We ran r²SCAN on a vacancy of B next to interstitial H in BN (F-43m) (in its lowest form at each charge) (remark: not checked against measurements) and found that its V_rel (q = 0) is 2.3 Å^3, its dE_f/dε for biaxial strain in the (001) plane, tension positive, q = 0 is -87 meV/%, its dE_f/dε for uniaxial stress ∥ [110] (ε > 0 in tension, q = 0, min. over orientations) is -57 meV/% and its highest slope of formation energy vs. tensile strain among defect orientations, uniaxial stress along [110], charge 0 is -30 meV/%.
We ran HSE06 on an As-vacancy complex (AsC–VC) in cubic diamond (C) (ground-state configuration in each charge state) and found that its V_rel (q = 0) is 5.0 Å^3, its lowest (most negative or least positive) strain derivative of the formation energy among defect orientations, (001) biaxial tension, q = 0 is -298 meV/%, its max. slope of formation energy vs. (001) biaxial tensile strain across orientational variants of the defect, charge 0 is -238 meV/%, its dE_f/dε for uniaxial stress ∥ [110] (ε > 0 in tension, q = 0, min. over orientations) is -320 meV/% and its highest slope of formation energy vs. tensile strain among defect orientations, uniaxial stress along [110], charge 0 is 39 meV/%.
When interstitial H next to interstitial O in monoclinic ZrO2 (P21/c) (in its lowest form at each charge) is calculated with DD-r²SCAN (remark: not checked against measurements), the relaxation volume of the defect with charge -1, electron chemical potential at the VBM is 5.7 Å^3, the defect relaxation volume in charge state -1 at E_F = E_CBM is 5.4 Å^3, the strain derivative of the defect formation energy, dE_f/dε, for biaxial tension in the (001) plane, q = -1, E_F at the VBM is -1 meV/% and the rate of change of formation energy with axial tensile strain, stress applied along [100] only, charge -1, electron chemical potential at the valence band maximum is -14 meV/%.
When a Nb-on-Al antisite (NbAl) in tetragonal Al3 Nb1 (I4/mmm) (Wyckoff multiplicity 2, site symmetry 4/mmm, D0_22 structure) is calculated with r²SCAN, the relaxation volume V_rel calculated with a supercell of 108 lattice sites is 5.6 Å^3 and the Q_Bader(Nb), antisite is 0.18 e.
We ran HSE06 on Mg on Ga's site in zinc-blende GaAs (F-43m) (in its lowest form at each charge) and found that its relaxation volume of the defect with charge -1, electron chemical potential at the VBM is 7.0 Å^3, its defect relaxation volume in charge state -1 at E_F = E_CBM is -11.8 Å^3, its strain derivative of the defect formation energy, dE_f/dε, for biaxial tension in the (001) plane, q = -1, E_F at the VBM is -36 meV/% and its rate of change of formation energy with axial tensile strain, stress applied along [110] only, charge -1, electron chemical potential at the valence band maximum is -18 meV/%.
We ran r²SCAN on interstitial carbon at the basal 30° Shockley partial with an silicon core in hexagonal C1 Si1 (P63mc) (4H polytype, Burgers vector 1/3⟨1-100⟩, line along ⟨11-20⟩, glide plane (0001), core structure: glide set, with its core atoms paired along the line, one defect per 12.3 Å of line) and found that its relaxation volume Ω_rel in the bulk for charge state 0 is 13.3 Å^3.
We ran DD-r²SCAN on interstitial Ga (Ga_{i}) in beta-Ga2O3 (ground-state configuration in each charge state) (remark: not checked against measurements) and found that its relaxation volume of the defect with charge +1, electron chemical potential at the VBM is 18.7 Å^3, its defect relaxation volume in charge state +1 at E_F = E_CBM is 25.9 Å^3, its strain derivative of the defect formation energy, dE_f/dε, for biaxial tension in the (001) plane, q = +1, E_F at the VBM is -318 meV/% and its rate of change of formation energy with axial tensile strain, stress applied along [100] only, charge +1, electron chemical potential at the valence band maximum is -112 meV/%.
When Cu replacing Al (CuAl) in cubic Al1 Ir1 (Pm-3m) is calculated with r²SCAN, the relaxation volume V_rel calculated with a supercell of 216 lattice sites is -2.0 Å^3, the minimum interatomic distance between the defect atom and Ir is 2.63 Å and the Bader charge of the Cu defect atom is 0.28 e.